Simulation summary

[r2SCAN+rVV10] K₆Tl₃Cl₁₄ [P3]: electron effective mass = 18.00 mₑ
[r2SCAN+rVV10] Fr₂RbEuCl₆ [R3̄m]: electron effective mass = 20.00 mₑ
[r2SCAN+rVV10] C₆H₁₁NO₂ [P1̄]: electron effective mass = 2.80 mₑ
[r²SCAN] AgHgF₃ [R3c]: electron effective mass = 0.41 mₑ
[r²SCAN] BaInTaO₅ [C2/c]: electron effective mass = 0.49 mₑ
[r2SCAN+rVV10] LiNpBr6 [R-3]: electron effective mass = 9.20 mₑ
[r2SCAN+rVV10] Cs₂CaEuSb₂ [P4̄m2]: electron effective mass = 0.54 mₑ
[r2SCAN+U] Mn₂NbV₃O₁₂ [Pm]: electron effective mass = 4.80 mₑ
[r²SCAN] LaPN₂ [C2/c]: electron effective mass = 0.75 mₑ
[r²SCAN] PtCrGeO6 [P42nm]: electron effective mass = 4.20 mₑ
[r2SCAN+U+rVV10] Fe₂H₂Br₇ [P1]: electron effective mass = 31.00 mₑ
[r²SCAN] Sc₃Al₅O₁₂ [Ia3̄d]: electron effective mass = 1.90 mₑ